DFT results

## Ca3Mg2Ga4 (C2/m)
r2SCAN results
width of hyperbolic range: 0.00 eV
mean interband ε2 from 800 to 2500 nm: 30

## Nb3V2W2 (C2/m)
r2SCAN results
mean Bader charge (Nb): 0.24 e
mean Bader charge (V): 0.40 e
mean Bader charge (W): -0.76 e

## tetragonal Ir4Ga8B (I4_1/acd, No. 142)
r2SCAN results
remark: metallic, and in good metals electrons carry most of the heat
bulk over shear modulus: 2.16
longitudinal sound speed: 5.05 km/s
transverse sound speed: 2.70 km/s
mean sound speed: 3.02 km/s
Debye temperature: 366 K
minimum lattice thermal conductivity: 0.97 W/(m K)

## CoPO4 (Pca21)
r2SCAN+U results
electrons per atom (filled shells, Co 3d): 6.8
band centre from the valence band top (filled shells, Co 3d): -4.30 eV
electrons per atom (filled shells, P 3p): 1.0
band centre from the valence band top (filled shells, P 3p): -5.01 eV
electrons per atom (filled shells, O 2p): 5.1
band centre from the valence band top (filled shells, O 2p): -2.82 eV

## (NH4)2MoO4 (C2/m)
r2SCAN+rVV10 results
elastic constant (C46): -2.4 GPa

## monoclinic Bi2(SeO4)(TeO3)2 (C2/c, No. 15)
r2SCAN shifted to the HSE06 gap + spin-orbit coupling results
refractive index at long wavelengths: 2.08
electronic permittivity: 4.31
refractive index at 589 nm: 2.14
birefringence at long wavelengths: 0.114
birefringence at 589 nm: 0.128
Abbe number: 24

## triclinic C9H10EuNO12 (P-1, No. 2)
r2SCAN+rVV10 shifted to the HSE06 gap results
refractive index at 589 nm (at 49° from b): 1.57
refractive index at 589 nm (at 46° from a): 1.75
refractive index at 589 nm (at 41° from b): 1.80

## triclinic C32H26N2O4 (P-1, No. 2)
r2SCAN+rVV10 shifted to the HSE06 gap results
calculated onset above band gap: 0.01 eV
onset of direct absorption at 10 per μm: 1.45 eV
efficiency of an ideal solar cell 0.5 μm thick by direct absorption: 30.2 %

## tetragonal FeAuBr4 (P-42c, No. 112)
r2SCAN+U+rVV10 results
mean Bader basin volume (Fe): 12.6 Å³
mean Bader basin volume (Au): 27.4 Å³
mean Bader basin volume (Br): 35.5 Å³

## Cu2GaF6 (Pnnm)
r2SCAN+U results
energy of formation: -2.2 eV per atom

## monoclinic Ba2Zn2Ge (C2/m, No. 12)
r2SCAN results
electrons per atom (filled shells, Ge 4p): 4.3
band centre from the Fermi level (filled shells, Ge 4p): -1.72 eV

## hexagonal Nd2Zn6Ge3 (P-62m, No. 189)
r2SCAN results
remark: metallic, and in good metals electrons carry most of the heat
bulk over shear modulus: 1.48
longitudinal sound speed: 4.73 km/s
transverse sound speed: 2.82 km/s
mean sound speed: 3.12 km/s
Debye temperature: 351 K
minimum lattice thermal conductivity: 0.82 W/(m K)

## monoclinic Pd4Au3Sb2 (C2/m, No. 12)
r2SCAN results
states at Fermi level with spin-orbit coupling: 0.30 per eV per atom

## orthorhombic Mg3ZrRh3 (Cmmm, No. 65)
r2SCAN results
mean Bader charge (Mg): 1.51 e
mean Bader charge (Zr): 1.46 e
mean Bader charge (Rh): -2.00 e

## tetragonal C6H5F (P4_32_12, No. 96)
r2SCAN+rVV10 results
electron mass (in the ab plane): 2.4 m_e

## CsCaTmBr6 (P312)
r2SCAN+rVV10 results
quadrupole coupling size (Ca): 0.145 MHz
highest NQR line (Ca): 0.031 MHz
field gradient Vzz (Br): -7.34 ×10²¹ V/m²
field gradient's asymmetry (Br): 0.99
quadrupole coupling size (Br): 54.8 MHz
highest NQR line (Br): 31.6 MHz

## orthorhombic BiO(NO3) (Aem2, No. 39)
r2SCAN+rVV10 results
mean Bader basin volume (Bi): 18.2 Å³
mean Bader basin volume (N): 5.5 Å³
mean Bader basin volume (O): 13.7 Å³

## Y4InAlO (Cmcm)
r2SCAN results
absorption of a small sphere in water (400 to 700 nm): 24 μm²/μm³
absorption of a small sphere in water (700 to 1350 nm): 5.8 μm²/μm³

## monoclinic Na2BiCrSe4 (P2/m, No. 10)
r2SCAN results
band centre from the valence band top (filled shells, Se 4p): -2.39 eV

## triclinic TiCl3 (P-1, No. 2)
r2SCAN+U+rVV10 results
elastic constant (C24): 0.0 GPa
elastic constant (C25): -1.5 GPa
elastic constant (C26): -0.2 GPa
elastic constant (C34): 0.1 GPa
elastic constant (C35): 0.2 GPa
elastic constant (C36): -0.1 GPa

## monoclinic Sc3HfIn (P2_1/m, No. 11)
r2SCAN results
field gradient Vzz (Hf): 4.65 ×10²¹ V/m²
field gradient's asymmetry (Hf): 0.13
quadrupole coupling size (Hf): 379 MHz
highest NQR line (Hf): 81.0 MHz
field gradient Vzz (In): 0.44 ×10²¹ V/m²
field gradient's asymmetry (In): 0.75

## Ba5Ge2N6 (C2/c)
r2SCAN results
volume: 20 Å³ per atom

## monoclinic RhPtSb6 (C2/m, No. 12)
r2SCAN+rVV10 results
resistivity times mean free path along worst axis: 36.6 ×10⁻¹⁶ Ω m²

## rhombohedral K2GePoO6 (R3, No. 146)
r2SCAN results
energy of formation: -1.4 eV per atom

## monoclinic Mg(NH3)2Cl2 (C2/m, No. 12)
r2SCAN+rVV10 shifted to the HSE06 gap results
refractive index at long wavelengths: 1.62
electronic permittivity: 2.62
refractive index at 589 nm: 1.64
birefringence at long wavelengths: 0.045
birefringence at 589 nm: 0.046
Abbe number: 57

## hexagonal CeRh3B2 (P6/mmm, No. 191)
r2SCAN results
reflectance (450 nm): 48 %
reflectance (550 nm): 50 %
reflectance (633 nm): 56 %
reflectance (650 nm): 56 %

## tetragonal Ca2IrAg (P4/mmm, No. 123)
r2SCAN results
interband ε2 (0.5 eV): 42
interband ε2 (0.75 eV): 38
interband ε2 (1 eV): 41
interband ε2 (1.25 eV): 38
interband ε2 (1.5 eV): 30
interband ε2 (2 eV): 11

## rhombohedral Ba3TbInS6 (R-3c, No. 167)
r2SCAN+rVV10 results
energy of formation: -2.1 eV per atom

## m-TaS3
r2SCAN+rVV10 results
elastic constant (C11): 61.3 GPa
elastic constant (C12): 21.2 GPa
elastic constant (C13): 22.1 GPa
elastic constant (C22): 212 GPa
elastic constant (C23): 23.9 GPa
elastic constant (C33): 81.8 GPa

## C4H6N2O7SSr (P-1)
r2SCAN+rVV10 results
quadrupole coupling size (S): 36.7 MHz
highest NQR line (S): 18.7 MHz

## BiNi2BP2O10 (P21/m)
r2SCAN+U results
mean spins with what they induce (Ni): 2 μB

## monoclinic Cs3YAc2O6 (C2/m, No. 12)
r2SCAN results
energy above hull: 15 meV/atom
cohesive energy: 5.29 eV/atom
density: 6.74 g/cm³
formation energy with spin-orbit coupling: -2.771 eV/atom